Simulation summary

Calculations on CuCNO [#186] with RPA@r²SCAN yield a ΔE_f of -0.14 eV atom⁻¹.

Calculations on BaTeCl [#12] with r²SCAN+rVV10 (remark: doubtful: it includes the strain energy of another functional's geometry) yield a ΔE_f of -2.18 eV atom⁻¹.

Calculations on V5Se2 [I4/mmm] with r²SCAN+D3(BJ) yield a ΔE_f of -0.44 eV atom⁻¹.

With AM05, we obtain for Li2GaMnSe4 [P2/m] (spins ferromagnetic) (remark: doubtful: it includes the strain energy of another functional's geometry) a ΔE_f of -0.72 eV atom⁻¹.